Task: estimate the DFT-PBEsol result for hexagonal SiO2 (#182).
Answer: optical transition energy (median) 12.86 eV

Task: estimate the HSE06+BSE result for tetragonal BiSrCs (#129) (pressurized to 3 GPa).
Answer: optical transition energy (median) 3.355 eV